{"formula": "SnBa4F10", "sg": "No. 87", "xc": "r²SCAN", "volume [Å³/atom]": 19.0}
{"formula": "Sr3SeS2", "sg": "No. 164", "xc": "GGA-PBEsol", "remark": "doubtful: it relaxed to a cell whose proportions differ from the given one's by over 8%", "volume [Å³/atom]": 27.6}